Simulation summary

[PBE+D3(BJ)] 2H-MoSe₂ (space group P6₃/mmc), V(Se)× center, 24-atom supercell, Se-rich conditions: defect formation energy = 3.16 eV
[DFT (PBEsol)] LiMgAs (space group P4/nmm): a = 3.929 Å, cell parameter along the c axis = 6.685 Å, ρ = 3.417 g/cm^3, average nearest-neighbor distance = 2.609 Å, shortest interatomic contact = 2.589 Å